crystal; system; theory; remark; result
the gas-phase ion-pair formation e⁻ + AlHPh → AlPh⁺ + H⁻ + e⁻; -; B2GP-PLYP-D3(BJ)//ωB97X-D3(BJ); not checked against measurements; thermochemical threshold energy at 0 K 8.91 eV
monoclinic HfO2; Te_O defect, on the O site with 3 Hf neighbours at a mean 2.08 Å, net spin 0 μB at charge 0 and 1 μB at charge -1; HISS + one-dimensional multiphonon theory with HSE06 coupling; "from an extrapolated curve; near or past the s-wave limit, so it only shows fast capture; such values missed their lab check badly, and real capture can be far faster"; direct multiphonon capture cross-section at 300 K (electron capture at charge 0) 1.7e-14 cm²
NH2NH adsorbed on the Mo (110) facet; -; RPBE//rev-vdW-DF2; the same calculation in rev-vdW-DF2 missed its lab check; formation energy (against NH3(g) and H2(g)) 0.56 eV
surface reaction WH(ads) → W(ads) + H(ads) on W(110); -; optB88-vdW//rev-vdW-DF2; the same calculation in rev-vdW-DF2 missed its lab check; activation barrier from the adsorbed reactant 0.17 eV
rearranged configuration of F-bearing a-SiO2 after F-for-O substitution (4.1 O nm⁻², 2 F per O); reaction O(surface) + 2 HF(g) → 2 F(surface) + H2O(g), 1.45 nm² cell; HSE06//r2SCAN+rVV10; "not checked against measurements; a rebuilt layer, which a real surface needn't reach; one patch of a glass that a learned potential made"; "mean reaction energy (from zero up to this coverage) -0.87 eV; mean reaction energy (from 2.8 per nm² up to this coverage) -0.75 eV"
reaction Ti(CH3CH(CH3)O)(NH3)* → Ti(CH3CH(CH3)O)(NH2)* + H* on N/Ti-terminated TiN(100); -; harmonic transition-state theory on r2SCAN+rVV10//rev-vdW-DF2; "the same calculation in rev-vdW-DF2 missed its lab check on barriers; the barrier may be too low, as DFT didn't follow the whole path"; "log10 of the forward rate constant in s⁻¹ (200 °C) 10.0; log10 of the forward rate constant in s⁻¹ (300 °C) 10.5; log10 of the forward rate constant in s⁻¹ (400 °C) 10.8; log10 of the backward rate constant in s⁻¹ (300 °C, per site at unit coverages) 0.1"
amorphous InGaZnO4 with 6.9 OH/nm²; "reaction O-H* + O-BCl2* → (O)2BCl* + HCl (later ligand exchange; following O-H* + BCl3 → O-BCl2* + HCl; the grafted B is bonded to one O and one OH of the surface), 1.16 nm² cell"; HSE06-D3(BJ)//r2SCAN+rVV10; "not checked against measurements; one patch of a glass that a learned potential made; the initial surface has a lower form"; "reaction energy (to the separated products) 0.57 eV; reaction energy (to the adsorbed products, before desorption) 0.08 eV"
In-Ga-Zn oxide (amorphous, 3:1:2 metal atomic ratio); "Zn atom (bonded to 4 O; 3.98 Å from the defect) at an O vacancy (charge 0; the missing O was bonded to 2 In and 1 Ga; nearest metals In at 1.7 Å, In at 1.9 Å, Ga at 2.3 Å, In at 3.3 Å and In at 3.7 Å)"; LAK on r2SCAN geometries; "such values missed their lab check; a learned potential made the glass; it may ionize in a larger cell"; quadrupole coupling C_Q of ⁶⁷Zn -22.4 MHz